Relaxed structures from a DFT study of Cl substituting for Co at the coincidence interface of B20 CoSi(001) with TiN(001)

They can include metastable forms and reference structures, such as a clean host or a free molecule. Learned potentials proposed many of the starting structures, and made any amorphous part.

A periodic cell (ClCo47N36Si48Ti36), relaxed in r2SCAN with the first 34 atoms held:
168
Lattice="8.7644 0 0 0 8.7644 0 0.3739 -0.2169 22.9423" pbc="T T T"
N 5.925 0.057 19.01
N 5.936 2.935 19.006
N 8.79 2.94 19.036
N 2.962 5.871 19.044
Ti 4.413 7.338 19.049
N 2.968 0.06 19.062
N 8.785 0.053 19.064
N 2.959 2.928 19.065
Ti 4.426 4.424 19.058
Ti 1.547 7.343 19.135
Ti 1.506 1.495 19.152
Ti 1.539 4.403 19.208
Ti 7.34 4.397 19.209
N 8.827 5.878 19.2
Ti 7.326 7.345 19.234
Ti 4.462 1.491 19.299
N 5.85 5.879 19.279
Ti 7.349 1.504 19.689
Co 0.425 5.918 21.166
Co 5.097 5.923 21.295
Si 8.553 8.206 21.546
Co 5.052 1.561 21.612
Si 8.507 3.62 21.563
Si 4.158 3.701 21.565
Si 4.182 8.142 21.558
Co 0.649 1.554 21.657
Si 2.824 1.479 22.137
Si 2.768 5.881 22.097
Si 7.205 1.49 22.332
Co 1.906 3.776 22.336
Si 7.161 5.866 22.259
Co 1.953 8.06 22.337
Co 6.333 3.729 22.407
Co 6.362 8.09 22.392
Co 3.731 3.011 0.719
Si 0.228 5.253 0.698
Si 4.605 5.254 0.686
Co 3.753 7.352 0.662
Co 8.155 7.355 0.661
Si 0.271 0.838 0.766
Si 4.625 0.838 0.761
Co 8.138 3.031 0.766
Si 1.601 3.04 1.516
Si 1.619 7.407 1.503
Si 6.001 7.418 1.531
Co 2.489 0.798 1.588
Co 6.879 0.799 1.603
Si 5.978 3.049 1.553
Co 2.478 5.192 1.56
Co 6.862 5.202 1.588
Co 4.662 6.106 2.846
Co 0.289 1.717 2.874
Co 4.669 1.717 2.87
Si 3.794 3.876 2.9
Si 8.184 3.883 2.918
Co 0.284 6.11 2.853
Si 3.799 8.241 2.896
Si 8.187 8.239 2.9
Si 2.433 1.674 3.706
Si 6.81 1.676 3.718
Si 2.431 6.062 3.692
Si 6.807 6.063 3.714
Co 1.565 8.288 3.749
Co 1.562 3.917 3.752
Co 5.938 3.921 3.762
Co 5.944 8.291 3.759
Co 3.761 2.996 5.027
Co 8.127 3 5.025
Co 3.754 7.385 5.039
Co 8.133 7.377 5.037
Si 0.23 0.84 5.064
Si 4.62 0.848 5.08
Si 0.237 5.24 5.071
Si 4.628 5.246 5.069
Co 2.476 0.804 5.92
Co 6.848 0.799 5.936
Si 1.613 3.032 5.857
Si 5.988 3.046 5.881
Co 2.475 5.193 5.893
Co 6.863 5.209 5.947
Si 1.607 7.424 5.879
Si 5.991 7.434 5.898
Co 0.271 1.713 7.164
Co 4.679 1.719 7.228
Si 3.818 3.891 7.219
Si 8.187 3.874 7.233
Co 0.287 6.106 7.221
Co 4.706 6.113 7.205
Si 8.17 8.238 7.267
Si 3.807 8.27 7.277
Si 2.394 1.682 8.046
Si 6.867 1.699 8.041
Co 1.565 3.898 8.022
Si 2.461 6.007 7.993
Co 5.957 3.942 8.059
Si 6.824 6.076 8.123
Co 1.544 8.303 8.095
Co 5.959 8.312 8.174
Co 3.749 3.016 9.305
Co 3.75 7.267 9.307
Si 0.202 0.856 9.436
Co 8.181 2.973 9.36
Co 8.189 7.392 9.45
Si 4.886 1.069 9.46
Si 0.227 5.109 9.481
Si 4.676 5.236 9.608
Si 1.523 7.06 10.049
Si 5.97 3.102 10.143
Si 1.62 3.001 10.154
Co 2.468 5.112 10.169
Co 6.899 5.171 10.302
Si 6.062 7.383 10.315
Co 6.882 0.957 10.492
Cl 3.246 0.125 10.639
Ti 8.837 5.886 12.116
N 7.345 1.448 12.553
Ti 2.957 2.996 12.585
Ti 5.872 -0.021 12.706
Ti 8.805 0.002 12.736
Ti 5.887 2.922 12.695
Ti 8.824 2.957 12.707
N 7.404 4.453 12.716
Ti 2.957 5.888 12.711
Ti 5.907 5.902 12.659
N 1.507 1.473 12.771
N 4.426 1.51 12.796
N 4.425 4.427 12.77
N 1.453 4.466 12.806
N 1.498 7.325 12.764
N 4.389 7.321 12.837
N 7.419 7.285 12.835
Ti 2.98 0.057 12.918
N 5.905 0.028 14.819
N 8.809 0.034 14.82
Ti 7.349 1.487 14.775
N 2.957 2.966 14.807
N 5.903 2.965 14.812
N 8.803 2.952 14.804
Ti 1.48 4.422 14.827
Ti 7.37 4.434 14.82
N 2.963 5.872 14.832
Ti 7.374 7.302 14.85
N 2.96 0.031 14.909
Ti 1.501 1.523 14.85
Ti 4.427 1.519 14.851
Ti 4.426 4.408 14.853
N 5.899 5.865 14.851
Ti 1.479 7.314 14.9
Ti 4.457 7.322 14.894
N 8.811 5.872 14.963
N 7.359 1.495 16.919
Ti 2.987 0.046 16.977
Ti 8.776 0.042 17.015
Ti 5.916 0.067 16.999
N 1.497 1.495 17.011
N 4.441 1.502 17.017
Ti 5.915 2.925 16.981
Ti 2.977 2.957 17.009
Ti 8.782 2.95 16.998
N 4.438 4.41 16.99
N 7.354 4.418 17.044
Ti 2.949 5.864 16.983
Ti 5.903 5.868 17.024
N 4.441 7.336 17.002
N 1.497 4.41 17.059
Ti 8.811 5.868 17.095
N 1.497 7.34 17.056
N 7.353 7.33 17.06

A periodic cell (ClCo47N36Si48Ti36), relaxed in r2SCAN with the first 34 atoms held:
168
Lattice="8.7644 0 0 0 8.7644 0 0.3739 -0.2169 22.9423" pbc="T T T"
N 5.925 0.057 19.01
N 5.936 2.935 19.006
N 8.79 2.94 19.036
N 2.962 5.871 19.044
Ti 4.413 7.338 19.049
N 2.968 0.06 19.062
N 8.785 0.053 19.064
N 2.959 2.928 19.065
Ti 4.426 4.424 19.058
Ti 1.547 7.343 19.135
Ti 1.506 1.495 19.152
Ti 1.539 4.403 19.208
Ti 7.34 4.397 19.209
N 8.827 5.878 19.2
Ti 7.326 7.345 19.234
Ti 4.462 1.491 19.299
N 5.85 5.879 19.279
Ti 7.349 1.504 19.689
Co 0.425 5.918 21.166
Co 5.097 5.923 21.295
Si 8.553 8.206 21.546
Co 5.052 1.561 21.612
Si 8.507 3.62 21.563
Si 4.158 3.701 21.565
Si 4.182 8.142 21.558
Co 0.649 1.554 21.657
Si 2.824 1.479 22.137
Si 2.768 5.881 22.097
Si 7.205 1.49 22.332
Co 1.906 3.776 22.336
Si 7.161 5.866 22.259
Co 1.953 8.06 22.337
Co 6.333 3.729 22.407
Co 6.362 8.09 22.392
Co 3.724 3.017 0.724
Si 0.223 5.257 0.703
Si 4.599 5.257 0.691
Co 3.746 7.357 0.668
Co 8.148 7.36 0.667
Si 0.266 0.843 0.771
Si 4.62 0.843 0.766
Co 8.131 3.037 0.77
Si 1.594 3.049 1.524
Si 1.611 7.414 1.511
Si 5.993 7.425 1.537
Co 2.481 0.806 1.596
Co 6.871 0.808 1.61
Si 5.971 3.057 1.56
Co 2.47 5.199 1.566
Co 6.854 5.208 1.596
Co 0.276 1.732 2.883
Co 4.657 1.733 2.879
Si 3.781 3.887 2.913
Si 8.172 3.892 2.931
Co 0.272 6.118 2.862
Co 4.65 6.114 2.854
Si 3.788 8.252 2.904
Si 8.176 8.25 2.91
Si 2.419 1.693 3.716
Si 6.8 1.69 3.734
Si 2.417 6.073 3.705
Si 6.792 6.077 3.722
Co 1.549 3.933 3.768
Co 5.923 3.936 3.779
Co 1.549 8.303 3.76
Co 5.931 8.307 3.768
Co 8.11 3.016 5.05
Co 3.742 7.398 5.044
Co 8.114 7.396 5.047
Si 0.215 0.863 5.086
Si 4.61 0.875 5.086
Co 3.73 3.022 5.052
Si 0.219 5.255 5.083
Si 4.601 5.256 5.093
Co 2.458 0.832 5.918
Si 1.583 3.062 5.892
Si 5.971 3.074 5.905
Co 2.451 5.213 5.933
Si 1.594 7.445 5.889
Si 5.972 7.453 5.908
Co 6.84 0.819 5.965
Co 6.839 5.224 5.954
Co 0.261 1.738 7.21
Co 4.68 1.752 7.212
Co 0.261 6.127 7.22
Co 4.659 6.15 7.235
Si 3.758 3.906 7.286
Si 8.151 3.89 7.261
Si 3.805 8.314 7.256
Si 8.159 8.267 7.294
Si 2.406 1.666 8.028
Si 6.79 1.688 8.114
Co 1.513 3.946 8.126
Co 5.893 3.976 8.12
Si 2.391 6.108 8.051
Si 6.872 6.112 8.085
Co 1.53 8.326 8.072
Co 5.945 8.337 8.166
Co 3.7 2.89 9.338
Co 3.703 7.453 9.33
Co 8.112 2.999 9.361
Si 0.2 0.806 9.538
Si 0.221 5.247 9.505
Si 4.863 5.554 9.455
Co 8.159 7.405 9.498
Si 4.659 0.843 9.678
Si 1.437 2.763 10.149
Si 5.907 3.01 10.129
Co 2.455 0.759 10.212
Co 6.862 5.173 10.328
Si 1.584 7.47 10.281
Si 6.05 7.482 10.366
Co 6.883 0.945 10.518
Cl 3.2 4.683 10.643
Ti 8.798 5.904 12.173
Ti 8.84 0.013 12.323
Ti 2.951 2.882 12.291
N 7.36 1.448 12.535
Ti 2.984 0.015 12.64
Ti 5.882 -0.021 12.707
Ti 5.893 2.939 12.702
Ti 8.844 2.992 12.696
N 7.391 4.448 12.688
Ti 5.916 5.894 12.706
N 1.509 7.288 12.707
N 1.496 1.492 12.812
N 4.423 1.487 12.752
N 1.476 4.452 12.799
Ti 2.975 5.827 12.849
N 4.392 7.304 12.771
N 7.438 7.315 12.824
N 4.47 4.381 12.897
N 2.965 0.019 14.8
N 5.911 0.024 14.809
N 8.824 0.028 14.811
Ti 1.517 1.489 14.806
Ti 4.414 1.494 14.819
Ti 7.383 1.46 14.765
N 2.961 2.939 14.844
N 5.917 2.933 14.821
N 8.811 2.939 14.796
Ti 1.486 4.392 14.837
Ti 7.376 4.429 14.833
N 5.909 5.867 14.847
Ti 7.396 7.32 14.831
Ti 4.438 4.37 14.887
N 2.969 5.865 14.859
N 8.823 5.864 14.936
Ti 1.48 7.334 14.867
Ti 4.457 7.338 14.857
N 7.364 1.486 16.906
Ti 2.98 0.039 16.979
Ti 8.785 0.035 17.038
Ti 5.922 0.062 16.977
N 1.501 1.484 17.007
N 4.44 1.49 17.002
Ti 2.983 2.941 17.02
Ti 5.915 2.916 16.978
Ti 8.79 2.941 16.987
N 4.442 4.4 17.007
N 7.358 4.413 17.04
Ti 2.952 5.858 16.958
Ti 5.908 5.87 16.998
N 1.5 7.34 17.037
N 4.44 7.334 16.992
N 1.502 4.405 17.057
Ti 8.815 5.872 17.082
N 7.36 7.329 17.054

A periodic cell (ClCo47N36Si48Ti36), relaxed in r2SCAN with the first 34 atoms held:
168
Lattice="8.7644 0 0 0 8.7644 0 0.3739 -0.2169 22.9423" pbc="T T T"
N 5.925 0.057 19.01
N 5.936 2.935 19.006
N 8.79 2.94 19.036
N 2.962 5.871 19.044
Ti 4.413 7.338 19.049
N 2.968 0.06 19.062
N 8.785 0.053 19.064
N 2.959 2.928 19.065
Ti 4.426 4.424 19.058
Ti 1.547 7.343 19.135
Ti 1.506 1.495 19.152
Ti 1.539 4.403 19.208
Ti 7.34 4.397 19.209
N 8.827 5.878 19.2
Ti 7.326 7.345 19.234
Ti 4.462 1.491 19.299
N 5.85 5.879 19.279
Ti 7.349 1.504 19.689
Co 0.425 5.918 21.166
Co 5.097 5.923 21.295
Si 8.553 8.206 21.546
Co 5.052 1.561 21.612
Si 8.507 3.62 21.563
Si 4.158 3.701 21.565
Si 4.182 8.142 21.558
Co 0.649 1.554 21.657
Si 2.824 1.479 22.137
Si 2.768 5.881 22.097
Si 7.205 1.49 22.332
Co 1.906 3.776 22.336
Si 7.161 5.866 22.259
Co 1.953 8.06 22.337
Co 6.333 3.729 22.407
Co 6.362 8.09 22.392
Co 3.728 3.028 0.725
Si 0.229 5.268 0.704
Si 4.604 5.269 0.692
Co 3.749 7.368 0.669
Co 8.152 7.369 0.668
Si 0.273 0.855 0.773
Si 4.624 0.855 0.768
Co 8.136 3.047 0.771
Si 1.602 3.069 1.528
Si 1.619 7.434 1.514
Si 6 7.443 1.539
Co 2.486 0.826 1.6
Co 6.877 0.827 1.61
Si 5.977 3.077 1.562
Co 2.474 5.218 1.571
Co 6.86 5.227 1.598
Co 0.291 1.76 2.881
Co 4.663 1.757 2.879
Si 3.791 3.913 2.916
Si 8.187 3.923 2.931
Co 0.286 6.145 2.863
Co 4.657 6.142 2.854
Si 3.797 8.279 2.905
Si 8.188 8.279 2.91
Si 2.434 1.725 3.727
Si 6.811 1.733 3.722
Si 2.428 6.104 3.714
Si 6.804 6.113 3.726
Co 1.562 3.97 3.775
Co 5.932 3.975 3.772
Co 1.563 8.341 3.763
Co 5.938 8.342 3.764
Co 8.129 3.066 5.049
Co 3.749 7.437 5.044
Co 8.133 7.441 5.044
Si 0.247 0.915 5.084
Si 4.612 0.904 5.102
Co 3.749 3.057 5.056
Si 0.243 5.305 5.097
Si 4.618 5.303 5.099
Co 6.862 0.907 5.914
Si 1.617 3.117 5.902
Si 5.976 3.126 5.898
Si 1.616 7.501 5.906
Si 5.982 7.515 5.91
Co 2.475 0.871 5.958
Co 2.485 5.275 5.964
Co 6.843 5.293 5.961
Co 0.292 1.805 7.202
Co 4.645 1.799 7.241
Si 8.18 3.985 7.247
Co 0.307 6.206 7.217
Si 3.776 3.951 7.303
Co 4.642 6.2 7.259
Si 3.785 8.296 7.324
Si 8.177 8.341 7.251
Si 6.868 1.804 8.014
Co 5.98 8.468 8.046
Si 2.406 1.721 8.133
Co 1.553 4.004 8.079
Co 5.935 4.008 8.077
Si 2.502 6.215 8.143
Si 6.743 6.232 8.105
Co 1.547 8.392 8.158
Co 3.679 3.023 9.438
Co 8.093 3.124 9.368
Co 8.206 7.464 9.363
Si 8.906 0.987 9.498
Si 4.95 1.177 9.473
Si 0.203 5.275 9.452
Si 4.559 5.298 9.562
Si 1.477 3.126 10.17
Si 5.933 3.239 10.209
Co 2.409 5.262 10.21
Co 6.796 5.343 10.18
Si 1.524 7.334 10.189
Co 2.109 0.866 10.483
Co 6.957 1.079 10.65
Cl 3.954 8.369 10.554
Si 6.784 7.456 10.933
Ti 8.843 5.807 12.084
Ti 2.956 2.966 12.324
Ti 8.871 -0.026 12.383
N 1.544 1.422 12.56
N 7.344 1.433 12.58
Ti 5.861 2.888 12.736
Ti 8.822 2.929 12.668
Ti 2.957 5.83 12.669
Ti 5.866 5.795 12.699
N 7.411 7.267 12.739
Ti 2.994 -0.009 12.817
Ti 5.796 0.002 12.773
N 4.402 1.484 12.778
N 1.463 4.418 12.812
N 4.41 4.375 12.773
N 7.405 4.396 12.78
N 1.488 7.258 12.786
N 4.405 7.234 12.896
Ti 7.381 1.439 14.744
N 2.957 -0.002 14.847
N 5.904 0 14.83
N 8.822 0.004 14.758
Ti 1.505 1.475 14.819
N 2.952 2.922 14.823
N 5.907 2.926 14.821
N 8.817 2.913 14.788
Ti 1.492 4.378 14.81
Ti 7.387 4.394 14.819
N 2.955 5.838 14.841
Ti 7.379 7.292 14.801
Ti 4.409 1.491 14.852
Ti 4.41 4.366 14.871
N 5.904 5.831 14.854
Ti 1.473 7.29 14.867
Ti 4.44 7.282 14.905
N 8.814 5.842 14.954
N 7.365 1.475 16.895
Ti 2.981 0.029 16.962
Ti 5.923 0.049 16.981
Ti 8.779 0.022 17.032
N 1.497 1.476 16.977
N 4.438 1.486 17.009
Ti 2.977 2.939 17.014
Ti 5.913 2.909 16.976
Ti 8.786 2.929 16.99
N 4.436 4.392 16.996
N 7.356 4.403 17.047
Ti 2.946 5.845 16.985
Ti 5.909 5.853 17.01
N 1.493 7.329 17.045
N 4.439 7.321 17.004
N 7.357 7.318 17.04
N 1.497 4.393 17.055
Ti 8.81 5.859 17.081

A periodic cell (ClCo47N36Si48Ti36), relaxed in r2SCAN with the first 34 atoms held:
168
Lattice="8.7644 0 0 0 8.7644 0 0.3739 -0.2169 22.9423" pbc="T T T"
N 5.925 0.057 19.01
N 5.936 2.935 19.006
N 8.79 2.94 19.036
N 2.962 5.871 19.044
Ti 4.413 7.338 19.049
N 2.968 0.06 19.062
N 8.785 0.053 19.064
N 2.959 2.928 19.065
Ti 4.426 4.424 19.058
Ti 1.547 7.343 19.135
Ti 1.506 1.495 19.152
Ti 1.539 4.403 19.208
Ti 7.34 4.397 19.209
N 8.827 5.878 19.2
Ti 7.326 7.345 19.234
Ti 4.462 1.491 19.299
N 5.85 5.879 19.279
Ti 7.349 1.504 19.689
Co 0.425 5.918 21.166
Co 5.097 5.923 21.295
Si 8.553 8.206 21.546
Co 5.052 1.561 21.612
Si 8.507 3.62 21.563
Si 4.158 3.701 21.565
Si 4.182 8.142 21.558
Co 0.649 1.554 21.657
Si 2.824 1.479 22.137
Si 2.768 5.881 22.097
Si 7.205 1.49 22.332
Co 1.906 3.776 22.336
Si 7.161 5.866 22.259
Co 1.953 8.06 22.337
Co 6.333 3.729 22.407
Co 6.362 8.09 22.392
Co 3.706 3.03 0.724
Si 0.211 5.269 0.699
Si 4.587 5.27 0.687
Co 3.73 7.372 0.672
Co 8.134 7.375 0.671
Si 0.252 0.855 0.773
Si 4.604 0.854 0.766
Co 8.116 3.05 0.771
Si 1.575 3.071 1.528
Si 1.594 7.438 1.515
Si 5.973 7.447 1.538
Co 2.46 0.83 1.597
Co 6.849 0.831 1.611
Si 5.952 3.076 1.561
Co 2.45 5.224 1.565
Co 6.835 5.231 1.591
Co 4.615 6.147 2.848
Co 0.246 1.764 2.882
Co 4.623 1.762 2.876
Si 3.75 3.917 2.908
Si 8.143 3.925 2.93
Co 0.244 6.152 2.856
Si 3.756 8.283 2.908
Si 8.15 8.284 2.912
Si 2.383 1.729 3.72
Si 6.764 1.732 3.73
Si 2.383 6.117 3.707
Si 6.761 6.119 3.71
Co 1.514 3.979 3.768
Co 5.884 3.976 3.768
Co 5.891 8.349 3.766
Co 1.518 8.351 3.764
Co 3.682 3.061 5.042
Co 8.063 3.072 5.05
Co 8.073 7.456 5.047
Si 0.177 0.922 5.09
Si 4.555 0.918 5.099
Si 0.182 5.312 5.083
Si 4.552 5.308 5.084
Co 3.691 7.45 5.059
Co 6.784 0.892 5.947
Si 1.535 3.131 5.892
Si 5.916 3.118 5.894
Co 2.407 5.295 5.941
Co 6.785 5.279 5.913
Si 1.545 7.523 5.907
Si 5.918 7.506 5.895
Co 2.406 0.894 5.962
Co 0.208 1.822 7.209
Co 4.579 1.819 7.24
Si 3.692 3.942 7.236
Co 0.208 6.221 7.207
Co 4.577 6.191 7.242
Si 8.077 3.985 7.28
Si 3.717 8.358 7.3
Si 8.119 8.368 7.281
Si 6.766 6.2 8
Si 2.317 1.781 8.105
Si 6.729 1.78 8.084
Co 1.464 4.027 8.074
Co 5.838 4.033 8.074
Si 2.304 6.209 8.091
Co 5.872 8.429 8.082
Co 1.479 8.437 8.157
Co 3.594 3.075 9.421
Co 8.018 3.107 9.365
Si 4.303 5.308 9.378
Co 8.058 7.533 9.404
Co 3.66 7.571 9.44
Si 8.892 0.988 9.53
Si 8.866 5.324 9.508
Si 4.444 0.976 9.602
Si 5.791 3.001 10.124
Si 1.392 3.164 10.174
Co 2.304 5.295 10.226
Si 5.851 7.826 10.217
Si 1.5 7.451 10.306
Co 2.198 0.924 10.481
Co 6.851 1.032 10.531
Cl 6.059 5.58 10.723
Ti 8.913 5.845 12.136
Ti 3.006 2.966 12.268
Ti 8.847 -0.052 12.385
N 1.588 1.417 12.54
N 7.377 1.411 12.53
Ti 8.835 2.939 12.637
Ti 3.061 -0.024 12.69
Ti 5.912 2.87 12.716
Ti 3.024 5.831 12.677
Ti 5.929 -0.049 12.758
N 4.458 1.462 12.753
N 1.515 4.41 12.799
N 4.442 4.36 12.811
N 7.436 4.388 12.804
N 7.444 7.242 12.804
N 1.541 7.259 12.778
N 4.469 7.266 12.784
Ti 5.959 5.82 12.959
N 2.987 0.001 14.791
N 5.935 -0.003 14.829
N 8.856 0.006 14.768
Ti 7.406 1.442 14.755
Ti 1.539 1.464 14.786
Ti 4.44 1.475 14.821
N 2.978 2.912 14.824
N 5.933 2.915 14.824
N 8.852 2.902 14.779
Ti 1.522 4.371 14.796
N 2.99 5.839 14.828
Ti 1.509 7.296 14.846
Ti 4.426 4.343 14.878
Ti 7.429 4.375 14.855
Ti 4.462 7.321 14.884
Ti 7.431 7.298 14.867
N 5.929 5.833 14.951
N 8.851 5.834 14.956
N 7.381 1.474 16.9
Ti 2.99 0.03 16.964
Ti 8.798 0.02 17.028
Ti 5.934 0.052 16.973
N 1.513 1.474 16.965
N 4.448 1.482 17
Ti 2.991 2.933 17.013
Ti 5.925 2.903 16.983
Ti 8.805 2.926 16.993
N 4.446 4.388 17.003
Ti 2.954 5.848 16.98
Ti 5.916 5.854 16.981
N 1.512 7.33 17.035
N 4.447 7.323 17.003
N 1.515 4.39 17.053
N 7.371 4.399 17.063
Ti 8.832 5.858 17.087
N 7.373 7.317 17.068

A periodic cell (ClCo47N36Si48Ti36), relaxed in r2SCAN with the first 34 atoms held:
168
Lattice="8.7644 0 0 0 8.7644 0 0.3739 -0.2169 22.9423" pbc="T T T"
N 5.925 0.057 19.01
N 5.936 2.935 19.006
N 8.79 2.94 19.036
N 2.962 5.871 19.044
Ti 4.413 7.338 19.049
N 2.968 0.06 19.062
N 8.785 0.053 19.064
N 2.959 2.928 19.065
Ti 4.426 4.424 19.058
Ti 1.547 7.343 19.135
Ti 1.506 1.495 19.152
Ti 1.539 4.403 19.208
Ti 7.34 4.397 19.209
N 8.827 5.878 19.2
Ti 7.326 7.345 19.234
Ti 4.462 1.491 19.299
N 5.85 5.879 19.279
Ti 7.349 1.504 19.689
Co 0.425 5.918 21.166
Co 5.097 5.923 21.295
Si 8.553 8.206 21.546
Co 5.052 1.561 21.612
Si 8.507 3.62 21.563
Si 4.158 3.701 21.565
Si 4.182 8.142 21.558
Co 0.649 1.554 21.657
Si 2.824 1.479 22.137
Si 2.768 5.881 22.097
Si 7.205 1.49 22.332
Co 1.906 3.776 22.336
Si 7.161 5.866 22.259
Co 1.953 8.06 22.337
Co 6.333 3.729 22.407
Co 6.362 8.09 22.392
Co 3.735 3.017 0.721
Si 0.232 5.26 0.701
Si 4.609 5.261 0.689
Co 3.755 7.359 0.665
Co 8.156 7.362 0.663
Si 0.276 0.846 0.77
Si 4.629 0.845 0.765
Co 8.141 3.038 0.768
Si 1.606 3.053 1.521
Si 1.624 7.419 1.509
Si 6.007 7.431 1.536
Co 2.493 0.81 1.593
Co 6.884 0.811 1.608
Si 5.985 3.06 1.559
Co 2.483 5.202 1.563
Co 6.868 5.211 1.592
Co 4.671 6.121 2.846
Co 0.295 1.736 2.879
Co 4.681 1.732 2.875
Si 3.803 3.892 2.904
Si 8.192 3.897 2.925
Co 0.291 6.124 2.856
Si 3.808 8.259 2.902
Si 8.196 8.258 2.907
Si 2.44 1.696 3.715
Si 6.822 1.691 3.735
Si 2.439 6.085 3.697
Si 6.817 6.085 3.718
Co 1.57 3.939 3.758
Co 5.947 3.942 3.769
Co 1.571 8.316 3.751
Co 5.953 8.315 3.765
Co 3.764 3.02 5.026
Co 8.137 3.02 5.037
Co 3.769 7.41 5.041
Co 8.138 7.41 5.038
Si 0.243 0.875 5.092
Si 4.638 0.876 5.098
Si 0.246 5.255 5.078
Si 4.642 5.274 5.076
Co 2.48 0.836 5.931
Si 1.611 3.072 5.878
Si 6.005 3.066 5.894
Co 2.498 5.24 5.91
Co 6.877 5.224 5.942
Si 1.627 7.469 5.882
Si 6.007 7.473 5.915
Co 6.873 0.836 5.979
Co 0.267 1.765 7.239
Co 4.704 1.753 7.219
Si 3.824 3.921 7.208
Co 0.304 6.169 7.172
Co 4.709 6.151 7.212
Si 8.149 3.871 7.317
Si 3.825 8.304 7.298
Si 8.179 8.277 7.299
Si 2.409 1.695 8.028
Co 1.562 3.996 8.013
Si 2.498 6.129 8.03
Co 5.951 3.945 8.092
Si 6.843 6.1 8.088
Co 1.569 8.304 8.101
Si 6.875 1.763 8.191
Co 5.962 8.345 8.174
Co 3.747 3.014 9.271
Si 0.423 5.492 9.361
Co 3.759 7.422 9.417
Si 0.186 0.811 9.466
Co 8.179 7.428 9.497
Si 4.577 0.84 9.612
Si 4.665 5.3 9.564
Si 1.697 3.086 10.03
Si 5.765 2.989 10.122
Co 2.343 0.915 10.226
Co 2.474 5.215 10.207
Co 6.944 5.187 10.174
Si 6.017 7.38 10.305
Co 6.809 0.845 10.376
Si 1.676 7.447 10.42
Cl 8.298 3.417 10.636
Ti 8.798 5.833 12.118
Ti 8.807 0.033 12.184
Ti 2.962 2.939 12.28
N 7.348 1.431 12.582
Ti 2.975 5.834 12.611
Ti 5.925 5.854 12.649
N 1.475 7.307 12.596
Ti 2.968 0.048 12.688
Ti 5.88 -0.041 12.678
N 4.413 1.481 12.729
Ti 5.857 2.904 12.741
N 4.425 4.389 12.746
N 1.465 1.492 12.792
N 1.46 4.404 12.819
N 4.397 7.302 12.764
N 7.45 7.289 12.807
Ti 8.814 2.946 12.892
N 7.374 4.446 12.901
N 2.953 0.012 14.791
N 5.894 0.011 14.794
Ti 7.361 1.436 14.808
Ti 1.505 1.47 14.83
Ti 4.399 1.489 14.814
N 2.952 2.937 14.841
N 5.893 2.932 14.824
Ti 1.502 4.406 14.833
N 2.951 5.867 14.798
N 5.889 5.866 14.847
Ti 4.435 7.318 14.838
Ti 7.391 7.317 14.811
N 8.816 0.014 14.851
N 8.8 2.938 14.901
Ti 4.402 4.389 14.851
Ti 7.347 4.442 14.877
Ti 1.473 7.322 14.859
N 8.815 5.859 14.961
N 7.35 1.481 16.939
Ti 2.975 0.036 16.961
Ti 8.773 0.031 17.039
Ti 5.915 0.052 16.978
N 1.499 1.481 17.013
N 4.431 1.488 16.997
Ti 2.978 2.947 17.018
Ti 5.896 2.915 16.974
Ti 8.78 2.933 16.992
N 4.431 4.402 16.988
Ti 2.951 5.856 16.966
Ti 5.892 5.873 17.016
N 1.497 7.336 17.03
N 4.43 7.331 16.982
N 1.5 4.408 17.065
N 7.347 4.416 17.069
Ti 8.812 5.875 17.085
N 7.351 7.325 17.059
